Simulation summary

Within PBEsol on r2SCAN geometries, vacancy-mediated Cr diffusion in MoSi<sub>2</sub> (molybdenum disilicide) (space group I4/mmm) (on the Mo sublattice, in a pair with one Mo vacancy) (remark: not checked against measurements; an upper bound; activation energies built on it missed their lab check) is found to have an activation energy for migration within the (001) plane of 6.25 eV, an upper limit on the migration energy for diffusion in all three dimensions of 8.19 eV and a highest saddle-point energy for solute jumps, relative to the most stable solute–vacancy pair of 5.61 eV.
Within r2SCAN, vacancy-mediated Ca diffusion in WSi<sub>2</sub> (tungsten disilicide) (space group I4/mmm) (on the Si sublattice, in a pair with one Si vacancy) (remark: not checked against measurements; activation energies built on it missed their lab check) is found to have an activation energy for migration within the (001) plane of 1.40 eV, an upper limit on the migration energy for diffusion in all three dimensions of 2.34 eV and a highest saddle-point energy for solute jumps, relative to the most stable solute–vacancy pair of 0.23 eV.